NbAu₃Se₃Te (R3m) / PBEsol / incompressibility: 35 GPa
ThLi₂GeSeS₃ (Pm) / revTPSS / direction-averaged hole mass m_h (harmonic mean): 0.450 mₑ